{"compound": "tetragonal V₂TaHfGe₂", "space_group": "P4mm, No. 99", "system": "Zr_Hf, 1 in 4", "method": "r2SCAN", "substitution energy E_sub [eV]": -0.14}
{"compound": "cubic Al₂Nb₃C", "space_group": "P4₁32, No. 213", "system": "Ca_Nb, 1 in 12", "method": "HSE06", "remark": "doubtful: it includes the strain energy of another functional's geometry", "substitution energy E_sub [eV]": 3.19}
{"compound": "InAlAs2", "space_group": "Amm2", "system": "Pb substituting for In (8-fold site), 1 in 12", "method": "r2SCAN", "substitution energy E_sub [eV]": 0.10}
{"compound": "BaSr2S3", "space_group": "Immm", "system": "Cl substituting for S (site 1 of 2), 1 in 15", "method": "r2SCAN+rVV10", "substitution energy E_sub [eV]": 0.54}
{"compound": "monoclinic ZnSr₂TeO₆", "space_group": "C2/m, No. 12", "system": "Ag_Zn, 1 in 4", "method": "HSE06", "substitution energy E_sub [eV]": 4.13}
{"compound": "monoclinic Zn₈Ni₄Y", "space_group": "C2/m, No. 12", "system": "Pd_Ni, 1 in 8", "method": "SevenNet-0 (machine-learned potential)", "substitution energy E_sub [eV]": -0.53}
{"compound": "cubic BiNiIn", "space_group": "F4̄3m, No. 216", "system": "Pt_Ni, 1 in 8", "method": "TM", "remark": "doubtful: it includes the strain energy of another functional's geometry", "substitution energy E_sub [eV]": -0.61}
{"compound": "hexagonal Nb₃S₄", "space_group": "P6₃/m, No. 176", "system": "Rh_Nb, 1 in 12", "method": "r2SCAN", "substitution energy E_sub [eV]": 2.35}
{"compound": "monoclinic BaH₂O₇Cl₂", "space_group": "C2/c, No. 15", "system": "Te_Cl, 1 in 4", "method": "r2SCAN+D4", "substitution energy E_sub [eV]": -1.84}
{"compound": "wolframite-type MoMgO₄", "system": "Ta_Mo, 1 in 4", "method": "AM05", "remark": "doubtful: it includes the strain energy of another functional's geometry", "substitution energy E_sub [eV]": -0.84}
{"compound": "chalcopyrite CdSiAs2", "space_group": "I-42d", "system": "N substituting for As, 1 in 16", "method": "LDA", "remark": "doubtful: it includes the strain energy of another functional's geometry", "substitution energy E_sub [eV]": -0.37}
{"compound": "tetragonal AlNiTa₄", "space_group": "P4/mcc, No. 124", "system": "Ge_Al, 1 in 4", "method": "r2SCAN", "substitution energy E_sub [eV]": -0.80}
{"compound": "monoclinic Sc₈P₃S₄", "space_group": "C2/m, No. 12", "system": "As_P (site 2 of 2), 1 in 6", "method": "r2SCAN", "substitution energy E_sub [eV]": 0.38}
{"compound": "pseudobrookite-type Ti₂MgO₅", "system": "P_O (next to 1 Mg and 3 Ti), 1 in 30", "method": "r2SCAN", "substitution energy E_sub [eV]": 8.01}
{"compound": "purple plague (Al₂Au)", "system": "Nb_Au, 1 in 8", "method": "LDA", "remark": "doubtful: it includes the strain energy of another functional's geometry", "substitution energy E_sub [eV]": 3.31}
{"compound": "tetragonal LaGe₂TaO₈", "space_group": "I4̄, No. 82", "system": "Al_Ge (site 1 of 2), 1 in 4", "method": "r2SCAN+rVV10", "substitution energy E_sub [eV]": -1.33}